1. monoclinic Al$_{2}$Te$_{4}$O$_{11}$ (P2$_{1}$/c): r2SCAN+rVV10 bulk modulus B$_{0}$ 66 GPa
2. orthorhombic YbMgAu (Pnma): r2SCAN meta-GGA bulk modulus B$_{0}$ 62 GPa
3. tetragonal MgCdSn$_{2}$As$_{4}$ (I$\bar{4}$): r2SCAN meta-GGA bulk modulus B$_{0}$ 54 GPa
4. triclinic Sr$_{4}$CaMg$_{4}$Co$_{3}$(PO$_{4}$)$_{8}$ (P1): r2SCAN+U bulk modulus B$_{0}$ 88 GPa
5. trigonal Ni$_{15}$BeSi$_{24}$ (P3m1): r2SCAN meta-GGA bulk modulus B$_{0}$ 166 GPa
6. monoclinic PrAsO$_{3}$ (P2$_{1}$/m): r2SCAN meta-GGA bulk modulus B$_{0}$ 113 GPa
7. cubic CaPb$_{3}$ (Pm$\bar{3}$m): r2SCAN meta-GGA bulk modulus B$_{0}$ 43 GPa
8. trigonal LaGeSbO$_{6}$ (P312): r2SCAN meta-GGA bulk modulus B$_{0}$ 154 GPa
9. AlBi2Ti4 (I4/mcm, No. 140): r2SCAN meta-GGA bulk modulus B$_{0}$ 84 GPa
10. trigonal K$_{2}$BaMnV$_{2}$O$_{8}$ (P$\bar{3}$m1): r2SCAN+U bulk modulus B$_{0}$ 73 GPa
11. cubic K$_{3}$SbSe$_{3}$ (P2$_{1}$3): r2SCAN+rVV10 bulk modulus B$_{0}$ 17 GPa
12. hexagonal Mo$_{4}$GaAlC$_{2}$ (P$\bar{6}$m2): r2SCAN meta-GGA bulk modulus B$_{0}$ 202 GPa
13. rhombohedral TmBiTe$_{3}$ (R$\bar{3}$m): r2SCAN+U+rVV10 bulk modulus B$_{0}$ 28 GPa
14. orthorhombic Sr$_{2}$LaTa$_{3}$O$_{11}$ (Immm): r2SCAN meta-GGA bulk modulus B$_{0}$ 134 GPa
15. triclinic CaGd$_{4}$O$_{7}$ (P$\bar{1}$): r2SCAN meta-GGA bulk modulus B$_{0}$ 132 GPa
16. triclinic Ba$_{24}$VMo$_{7}$O$_{48}$ (P1): r2SCAN meta-GGA bulk modulus B$_{0}$ 91 GPa
17. monoclinic InVO4 (C2/m): r2SCAN+rVV10 bulk modulus B$_{0}$ 133 GPa [observed: InVO4 (CrVO4-type, Cmcm): bulk modulus 69 GPa]
18. monoclinic Ba$_{5}$In (C2/m): r2SCAN+rVV10 bulk modulus B$_{0}$ 10 GPa
19. hexagonal Hf$_{4}$SnC$_{3}$ (P6$_{3}$/mmc): DFT (PBEsol) bulk modulus B$_{0}$ 185 GPa
20. triclinic Hg$_{7}$Cd$_{4}$PdTe$_{8}$S$_{4}$ (P1): r2SCAN+rVV10 bulk modulus B$_{0}$ 47 GPa
21. Li4Ta3NbO12 (R3): r2SCAN meta-GGA bulk modulus B$_{0}$ 129 GPa
22. trigonal Li$_{5}$Zn$_{2}$Ge$_{2}$ (P$\bar{3}$m1): r2SCAN meta-GGA bulk modulus B$_{0}$ 50 GPa
23. alpha-gadolinium metal: r2SCAN meta-GGA bulk modulus B$_{0}$ 38 GPa [observed: bulk modulus 38.3 GPa]
24. KNbN2 (Pbca): r2SCAN meta-GGA bulk modulus B$_{0}$ 55 GPa
25. orthorhombic Rb$_{2}$Zn$_{3}$S$_{4}$ (Ibam): r2SCAN meta-GGA bulk modulus B$_{0}$ 33 GPa
26. tetragonal La$_{8}$Hf$_{15}$CoIr$_{16}$ (P$\bar{4}$m2): r2SCAN meta-GGA bulk modulus B$_{0}$ 136 GPa
27. orthorhombic Zn$_{2}$GaAsN$_{4}$ (Pmn2$_{1}$): r2SCAN meta-GGA bulk modulus B$_{0}$ 179 GPa
28. monoclinic Na$_{3}$Sn$_{4}$S$_{8}$ (C2/m): r2SCAN+rVV10 bulk modulus B$_{0}$ 48 GPa
29. orthorhombic Sr$_{2}$La$_{2}$O$_{5}$ (Cmce): r2SCAN meta-GGA bulk modulus B$_{0}$ 109 GPa
30. monoclinic RuRh$_{16}$Pt$_{7}$ (Cm): r2SCAN meta-GGA bulk modulus B$_{0}$ 283 GPa
31. Ho4Se3 (R-3m): r2SCAN+rVV10 bulk modulus B$_{0}$ 77 GPa
32. monoclinic La$_{2}$IrGe$_{2}$ (C2/m): r2SCAN meta-GGA bulk modulus B$_{0}$ 78 GPa